{"formula": "bare cubic TaN(100), distorted", "case": "reaction MoCl5 → MoCl4* + Cl* at a full inhibitor layer of bis(dimethylamino)dimethylsilane (bound by SiMe2(NMe2)2 → SiC4H12N* + C2H6N*; 1.3 per nm²), 1.54 nm² cell, gas at 10 Pa", "xc": "transition-state theory on rev-vdW-DF2//r2SCAN+rVV10", "remark": "not checked against measurements; its electronic state is in doubt; the ideal slab's distortion is peculiar to this cell; with estimated vibrations", "Arrhenius activation energy of the reaction from the adsorbed state (400 °C) [eV]": 1.35, "log10 of the rate constant of the reaction from the adsorbed state in s⁻¹ (400 °C)": 3.1, "log10 of the reverse rate constant in s⁻¹ (400 °C)": 8.0, "log10 of the forward rate per site in s⁻¹, ignoring the reverse reaction (400 °C)": 3.0}
{"formula": "β-Si3N4(0001) with 6.0 OH and 6.0 NH per nm², carrying the product of O-H* + Mo(MeCp)(CO)2(NO) → O-Mo(CO)2(NO)* + MeCpH", "case": "reaction Mo(CO)2(NO)* + H2 → Mo(CO)(NO)(H2)* + CO, 1.50 nm² cell, gas at 10 Pa", "xc": "transition-state theory on ωB97M-V//r2SCAN+rVV10", "remark": "not checked against measurements; a higher saddle may lie on the way; the precursor's own reaction is doubtful; the saddle may be that of another motion; the slab has a lower form", "Arrhenius activation energy of the reaction from the adsorbed state (250 °C) [eV]": 0.99, "log10 of the rate constant of the reaction from the adsorbed state in s⁻¹ (250 °C)": 4.6, "log10 of the reverse rate constant in s⁻¹ (250 °C)": 12.3, "log10 of the reaction probability per collision (250 °C)": -8.6}
{"formula": "clean cobalt (0001) surface", "case": "reaction MoO2Cl2 → MoO2Cl2* (between the inhibitors) at a full inhibitor layer of butanal (bound by butanal → C4H7O* + ½ H2; 6.1 per nm²), less one molecule per cell,, 1.47 nm² supercell, gas pressure 10 Pa", "xc": "transition-state theory on optB88-vdW//r2SCAN+rVV10", "remark": "not checked against measurements; from a constrained structure, not a true saddle; the inhibitors move aside, over an unknown barrier; the reference layer relaxed to a lower form; the top may be a constrained point on the way into the layer; with estimated vibrations", "Arrhenius activation energy of the reaction from the adsorbed state (400 °C) [eV]": 0.71, "log10 of the rate constant of the reaction from the adsorbed state in s⁻¹ (400 °C)": 6.8, "log10 of the reverse rate constant in s⁻¹ (400 °C)": 0.8, "log10 of the forward rate per site in s⁻¹, ignoring the reverse reaction (400 °C)": -2.7}
{"formula": "clean ruthenium (0001) surface", "case": "reaction Ru(tmm)(CO)3 → Ru(tmm)(CO)2* + CO* (Ru(tmm)(CO)3 = tricarbonyl(trimethylenemethane)ruthenium) at a full inhibitor layer of 1,2-ethanedithiol (bound by ethanedithiol → C2H5S2* + ½ H2; 3.2 per nm²), less one molecule per cell,, 1.57 nm² supercell, gas pressure 10 Pa", "xc": "transition-state theory on rev-vdW-DF2//r2SCAN+rVV10", "remark": "not checked against measurements; an unconfirmed saddle; other bonds change too; with estimated vibrations", "Arrhenius activation energy of the reaction from the adsorbed state (250 °C) [eV]": 1.33, "log10 of the rate constant of the reaction from the adsorbed state in s⁻¹ (250 °C)": 0.3, "log10 of the reverse rate constant in s⁻¹ (250 °C)": 4.9, "log10 of the forward rate per site in s⁻¹, ignoring the reverse reaction (250 °C)": 0.3}
{"formula": "clean copper (111) surface", "case": "reaction Ru(EtCp)2 → C14H17Ru* + H* (by C-H scission; Ru(EtCp)2 = bis(ethylcyclopentadienyl)ruthenium) at a full inhibitor layer of octylphosphonic acid (bound by OctPO3H2 → PC8H18O3* + ½ H2; 5.4 per nm²), less one molecule per cell,, 1.48 nm² supercell, gas pressure 10 Pa", "xc": "transition-state theory on r2SCAN+rVV10", "remark": "not checked against measurements; from a constrained structure, not a true saddle; the inhibitors move aside, over an unknown barrier; the reference layer relaxed to a lower form; with estimated vibrations", "Arrhenius activation energy of the reaction from the adsorbed state (250 °C) [eV]": 3.37, "log10 of the prefactor of the reaction from the adsorbed state in s⁻¹ (250 °C)": 13.9, "log10 of the rate constant of the reaction from the adsorbed state in s⁻¹ (250 °C)": -18.6, "log10 of the reaction probability per collision (250 °C)": -33.0}
{"formula": "non-crystalline SiO₂ with 4.1 surface OH groups per square nanometer", "case": "reaction [C4H12NSi]* + CoCp(CO)2 → [C4H12NSi]Co(C5H5)(CO)* + CO (CoCp(CO)2 = dicarbonyl(cyclopentadienyl)cobalt) at a full inhibitor layer of bis(dimethylamino)dimethylsilane (bound by SiMe2(NMe2)2 + H* → SiC4H12N* + C2H7N; 2.1 per nm²), less one molecule per cell,, 1.45 nm² supercell, gas pressure 10 Pa", "xc": "transition-state theory on optB88-vdW//r2SCAN+rVV10", "remark": "not checked against measurements; one patch of a glass that a learned potential made; the reference layer relaxed to a lower form; the slab has a lower form; with estimated vibrations", "Arrhenius activation energy of the reaction from the adsorbed state (250 °C) [eV]": 1.89, "log10 of the rate constant of the reaction from the adsorbed state in s⁻¹ (250 °C)": -5.4, "log10 of the reverse rate constant in s⁻¹ (250 °C)": 11.5, "log10 of the rate constant of desorption of the gaseous product in s⁻¹ (250 °C)": 13.0, "log10 of the reaction probability per collision (250 °C)": -15.3}
{"formula": "amorphous HfO2 with 6.7 OH per nm²", "case": "reaction O-H* + Hf(NO3)4 → O-Hf(NO3)3* + HNO3 at a full inhibitor layer of (dimethylamino)trimethylsilane (bound by SiMe3(NMe2) + H* → SiC3H9* + C2H7N; 2.5 per nm²), less one molecule per cell,, 1.19 nm² cell, gas at 10 Pa", "xc": "transition-state theory on rev-vdW-DF2//r2SCAN+rVV10", "remark": "not checked against measurements; from a constrained structure, not a true saddle; one patch of a glass that a learned potential made; the true top may be higher; with estimated vibrations", "Arrhenius activation energy of the reaction from the adsorbed state (250 °C) [eV]": 1.32, "log10 of the rate constant of the reaction from the adsorbed state in s⁻¹ (250 °C)": 1.2, "log10 of the reaction probability per collision (250 °C)": -5.1}
{"formula": "hydroxylated rutile-type SnO₂(110) with 4.7 μ1-OH and 4.7 μ2-OH per nm²", "case": "reaction O-H* + Ru(tmm)(CO)3 → O-Ru(CO)3(tmm·H)* (Ru(tmm)(CO)3 = tricarbonyl(trimethylenemethane)ruthenium) at a full inhibitor layer of (dimethylamino)trimethylsilane (bound by SiMe3(NMe2) + H* → SiC3H9* + C2H7N; 2.3 per nm²), 1.29 nm² supercell, gas pressure 10 Pa", "xc": "transition-state theory on rev-vdW-DF2//r2SCAN+rVV10", "remark": "not checked against measurements; from a constrained structure, not a true saddle; other bonds change too; sensitive to the slab's thickness; with estimated vibrations", "Arrhenius activation energy of the reaction from the adsorbed state (250 °C) [eV]": 3.62, "log10 of the rate constant of the reaction from the adsorbed state in s⁻¹ (250 °C)": -22.0, "log10 of the reaction probability per collision (250 °C)": -37.4}
{"formula": "clean (001) surface of C54-type TiSi₂", "case": "reaction C5H7O2* + H2O → Hacac + OH* at a full inhibitor layer of acetylacetone (enol) (bound by Hacac → C5H7O2* + H*; 2.6 per nm²), 1.57 nm² supercell, gas pressure 10 Pa", "xc": "transition-state theory on optB88-vdW//r2SCAN+rVV10", "remark": "r2SCAN+rVV10 missed its lab check on layers' densities and losses; includes a rearrangement of the surface; the slab has a lower form", "Arrhenius activation energy of the reaction from the adsorbed state (250 °C) [eV]": 0.56, "log10 of the rate constant of the reaction from the adsorbed state in s⁻¹ (250 °C)": 8.5}
{"formula": "hydroxylated m-ZrO₂(1̄11) surface (4.5 bridging OH/nm²)", "case": "reaction C2H5O* + H2 → EtOH + H* at a full inhibitor layer of ethanol (bound by EtOH + OH* → C2H5O* + H2O; 4.5 per nm²), 1.33 nm² supercell, gas pressure 10 Pa", "xc": "transition-state theory on ωB97M-V//r2SCAN+rVV10", "remark": "r2SCAN+rVV10 missed its lab check on layers' densities and losses", "Arrhenius activation energy of the reaction from the adsorbed state (250 °C) [eV]": 1.52, "log10 of the rate constant of the reaction from the adsorbed state in s⁻¹ (250 °C)": -3.6, "log10 of the reverse rate constant in s⁻¹ (250 °C)": 8.2, "Arrhenius activation energy of desorption of the gaseous product (250 °C) [eV]": 1.09, "log10 of the rate constant of desorption of the gaseous product in s⁻¹ (250 °C)": 6.4, "log10 of the reaction probability per collision (250 °C)": -18.3}
{"formula": "clean TiN(100)", "case": "reaction C5H13O2Si* + H2O → C5H14O3Si + H* at a full inhibitor layer of trimethoxy(propyl)silane (bound by Si(nPr)(OMe)3 → SiC5H13O2* + CH3O*; 1.7 per nm²), 1.78 nm² supercell, gas pressure 10 Pa", "xc": "transition-state theory on optB88-vdW//r2SCAN+rVV10", "remark": "r2SCAN+rVV10 missed its lab check on layers' densities and losses; other bonds change too", "Arrhenius activation energy of the reaction from the adsorbed state (250 °C) [eV]": 1.53, "log10 of the rate constant of the reaction from the adsorbed state in s⁻¹ (250 °C)": -1.7, "log10 of the reaction probability per collision (250 °C)": -14.0}
{"formula": "clean tungsten (110) surface", "case": "reaction HfCp(NMe2)3 → C11H22HfN3* + H* (by C-H scission; HfCp(NMe2)3 = (cyclopentadienyl)tris(dimethylamido)hafnium) at a full inhibitor layer of (dimethylamino)dimethyl(octyl)silane (bound by SiMe2(nOct)(NMe2) → SiC11H26N* + CH3*; 1.3 per nm²), 1.48 nm² supercell, gas pressure 10 Pa", "xc": "transition-state theory on r2SCAN+rVV10", "remark": "not checked against measurements; an unconfirmed saddle; with estimated vibrations", "Arrhenius activation energy of the reaction from the adsorbed state (250 °C) [eV]": 1.10, "log10 of the prefactor of the reaction from the adsorbed state in s⁻¹ (250 °C)": 8.2, "log10 of the rate constant of the reaction from the adsorbed state in s⁻¹ (250 °C)": -2.4, "log10 of the reverse rate constant in s⁻¹ (250 °C)": 6.8, "log10 of the reaction probability per collision (250 °C)": -13.4}
{"formula": "clean molybdenum (110) surface", "case": "reaction ZnEt2 → C4H9Zn* + H* (by C-H scission; ZnEt2 = diethylzinc) at a full inhibitor layer of butanethiol (bound by BuSH → C4H9S* + ½ H2; 5.9 per nm²), 1.54 nm² supercell, gas pressure 10 Pa", "xc": "transition-state theory on optB88-vdW//r2SCAN+rVV10", "remark": "not checked against measurements; from a constrained structure, not a true saddle; the inhibitors move aside, over an unknown barrier; the top may be a constrained point on the way into the layer; with estimated vibrations", "Arrhenius activation energy of the reaction from the adsorbed state (250 °C) [eV]": 2.35, "log10 of the rate constant of the reaction from the adsorbed state in s⁻¹ (250 °C)": -10.0, "log10 of the reaction probability per collision (250 °C)": -23.0}
{"formula": "Cu2O(100) with 5.6 bridging OH per nm² (a model of copper's native oxide)", "case": "reaction O-H* + HfCl4 → O-HfCl3* + HCl at a full inhibitor layer of acetylacetone (enol) (bound by Hacac + OH* → C5H7O2* + H2O; 2.8 per nm²), less one molecule per cell,, 1.43 nm² cell, gas at 10 Pa", "xc": "transition-state theory on r2SCAN+rVV10", "remark": "not checked against measurements; the inhibitors move aside, over an unknown barrier; with estimated vibrations", "Arrhenius activation energy of the reaction from the adsorbed state (250 °C) [eV]": 1.11, "log10 of the prefactor of the reaction from the adsorbed state in s⁻¹ (250 °C)": 13.1, "log10 of the rate constant of the reaction from the adsorbed state in s⁻¹ (250 °C)": 2.4, "log10 of the reverse rate constant in s⁻¹ (250 °C)": 11.6, "log10 of the reaction probability per collision (250 °C)": 0.0}